DFT results

We ran HSEsol on K$_{2}$LiScAs$_{2}$ in Ibam and found that its calculated E$_{g}$ is 1.79 eV. We ran r²SCAN+rVV10 on Rb4NbSbCl12 in P4/mmm and found that its D$_{calc}$ is 3.18 g/cm3, its decomposition energy ΔE$_{d}$ (compound minus competing phases) is 3 meV atom⁻¹ and its atomization energy per atom is 3.43 eV per atom. We ran PBE on BeAl$_{2}$O$_{4}$ in P$\bar{4}$ and found that its formation energy is -2.79 eV per atom. Measurements on BeAl2O4 (Pnma) find a formation enthalpy of -2291.2 kJ/mol (298 K). We ran r²SCAN+U on FeRuO$_{4}$ in Cmmm and found that its magnetization M is 0.36 μ_B/atom.